DFT results

- In₅NiPd₄ (space group P4/mmm): r2SCAN+rVV10 volume per atom 16.8 Å³ per atom
- Sn₃InAu₁₀Co₂ (space group Cm): HISS (remark: doubtful: it includes the strain energy of another functional's geometry) mixing enthalpy with respect to Pm CoAu₅In₂ and Pm CoAu₅Sn₂ -36.51 meV per atom
- BiMg₅ (10-10) (space group P-62m), t_film = 4.8 Å: DFT-r2SCAN surface formation energy 0.74 J/m^2
- Zn₃La₄Si₅ (space group P-6m2), Ga atom occupying a Zn lattice site (site 1 of 2), on 1 of 9 sublattice sites: r2SCAN+SOC near-Fermi-level density of states (DOS, window half-width ≈ 0.4 eV) 0.408 states/eV per atom
- MgSn2O3 (space group Pmm2): rVV10 volume per atom 18.4 Å³ per atom
- Al₄AgAu₃Sr₂ (space group C222), Zn atom occupying an Al lattice site (site 3 of 3), on 1 of 12 sublattice sites: optB88-vdW (remark: doubtful: it includes the strain energy of another functional's geometry) substitutional energy 0.40 eV
- Y₆As₂PS₃ (space group P-1), Se atom occupying a S lattice site (site 2 of 2), on 1 of 9 sublattice sites: DFT-PBEsol substitutional energy 0.53 eV
- Y₄As₃Te (space group P6₃/mmc), I atom occupying a Te lattice site, on 1 of 6 sublattice sites: DFT-HSE06 (remark: doubtful: it includes the strain energy of another functional's geometry) substitutional energy 1.24 eV
- Cu₃Ag₇ (101) (space group P4/mmm), t_film = 8.5 Å: DFT-PBEsol work function Φ 4.39 eV
- InAg₃ (10-10) (space group P6₃/mmc), t_film = 10.2 Å: r2SCAN+D3(BJ)+SOC surface formation energy 1.07 J/m^2
- BaAgSbSe3 (space group P21/m), (010) surface, 6.3 Å film: HISS+SOC valence band maximum below the vacuum level 4.96 eV
- Rh3Sn (space group Pm-3m): WC near-Fermi-level density of states (DOS, window half-width ≈ 0.2 eV) 1.094 states/eV per atom, mean magnitude of the group velocity on the Fermi surface 3.145 10⁵ m/s
- ordered BiOBr₀.₅I₀.₅, 2D form: HSEsol (remark: doubtful) valence band maximum below the vacuum level 7.08 eV
- Y2Al3Si2 (space group C2/m): r2SCAN+SOC near-Fermi-level density of states (DOS, window half-width ≈ 0.2 eV) 0.278 states/eV per atom
- Ir₅Nb₃ (space group Amm2): DFT (LDA) near-Fermi-level density of states (DOS, window half-width ≈ 0.4 eV) 0.688 states/eV per atom
- Bi₂Au₃Rb₂Fr (space group R-3m), P atom occupying a Bi lattice site, on 1 of 8 sublattice sites: DFT-PBEsol substitutional energy -0.51 eV